vanadium monoxide [C2/m] | r2SCAN+U | density 5.20 g/cm³ | states at Fermi level 0.11 per eV per atom; vs experiment: VO (rock-salt, Fm-3m): density = 5.758 g/cm³ (287 K)
HfAuAl [R3m] | r2SCAN meta-GGA | density 11.91 g/cm³ | cohesive energy 5.05 eV/atom | states at Fermi level 0.33 per eV per atom
Na2GeRuO6 [P1] | r2SCAN meta-GGA | density 4.44 g/cm³ | energy above competing phases 51 meV/atom | cohesive energy 4.46 eV/atom
NaCr2O4 [C2/m] | DFT (PBE) | density 3.87 g/cm³ | energy above competing phases 29 meV/atom | cohesive energy 5.05 eV/atom | states at Fermi level 0.60 per eV per atom
Cr3NiB6 [Amm2] | r2SCAN meta-GGA | density 5.82 g/cm³ | energy above competing phases 23 meV/atom | cohesive energy 5.55 eV/atom | states at Fermi level 0.38 per eV per atom
Cr4Al2S7 [P1] | r2SCAN meta-GGA | density 3.30 g/cm³ | energy above competing phases 53 meV/atom | cohesive energy 4.21 eV/atom | states at Fermi level 0.05 per eV per atom
NbCrF6 [I4/mmm] | DFT (PBE) | density 3.02 g/cm³ | energy above competing phases 76 meV/atom | cohesive energy 4.96 eV/atom
Ta2AsTe2 [R3m] | r2SCAN meta-GGA | density 9.58 g/cm³ | energy above competing phases 30 meV/atom | cohesive energy 5.14 eV/atom | states at Fermi level 0.50 per eV per atom
MnOs2Si [Fm-3m] | DFT (PBE) | density 14.69 g/cm³ | energy above competing phases 23 meV/atom | cohesive energy 6.53 eV/atom | states at Fermi level 0.54 per eV per atom
BaAg2Se2 [P-3m1] | r2SCAN meta-GGA | density 6.35 g/cm³ | energy above competing phases 11 meV/atom | cohesive energy 3.61 eV/atom
Mn2NaSbO6 [C2/m] | r2SCAN meta-GGA | density 4.32 g/cm³ | energy above competing phases 91 meV/atom | cohesive energy 4.54 eV/atom
Bi2Ni3S2 [Pmmn] | r2SCAN meta-GGA | density 8.56 g/cm³ | energy above competing phases 23 meV/atom | cohesive energy 3.79 eV/atom | states at Fermi level 0.29 per eV per atom; vs experiment: Bi2Ni3S2 (parkerite, Pmc21): density = 8.4 g/cm³
ZnLiSbO3 [P-1] | r2SCAN+U | density 4.46 g/cm³ | energy above competing phases 6 meV/atom
FeCsO2 [P41212] | PBE+U | density 4.74 g/cm³
GaZnNiLi [F-43m] | r2SCAN meta-GGA | density 6.78 g/cm³ | energy above competing phases -3 meV/atom | cohesive energy 2.97 eV/atom | states at Fermi level 0.32 per eV per atom
Ta3S4 [P63/mmc] | r2SCAN+rVV10 | density 9.37 g/cm³ | cohesive energy 6.45 eV/atom | states at Fermi level 0.44 per eV per atom